| formula | symmetry | case | method | calculated band gap Eg [eV] |
|---|---|---|---|---|
| ordered K0.4Na0.6Cl | I4/mmm | (100) surface plane, 6.3 Å film | r2SCAN0+D4 | 6.48 |